Computed values

bare Cu(111) surface, reaction [C4H9S]* + AlCl3 → Cl* + [C4H9S]AlCl2 at a full inhibitor layer of butanethiol (bound by BuSH → C4H9S* + ½ H2; 6.1 per nm²), 1.48 nm² periodic slab, gas held at 10 Pa / transition-state theory on optB88-vdW//r2SCAN+rVV10 (remark: not checked against measurements; with estimated vibrations) / Arrhenius activation energy of the reaction from the adsorbed state at 250 °C 2.16 eV / log10(k/s⁻¹) from the adsorbed state at 250 °C -8.1 / base-10 logarithm of the reverse rate coefficient in s⁻¹ at 250 °C 11.8 / log10 of the reactive sticking probability at 250 °C -20.2
InGaZnO₄ (amorphous, low density, 4.75 g/cm³), Zn atom (bonded to 4 O; 3.02 Å from the defect) at an O vacancy (charge 0; the missing O was bonded to 1 In and 3 Zn; nearest metals Zn at 1.6 Å, In at 1.6 Å, Zn at 2.3 Å, Zn at 3.0 Å and Zn at 3.1 Å) / LAK on r2SCAN geometries (remark: such values missed their lab check; a learned potential made the glass; includes a lasting rearrangement of the glass) / ⁶⁷Zn NMR quadrupolar coupling parameter C_Q -27.2 MHz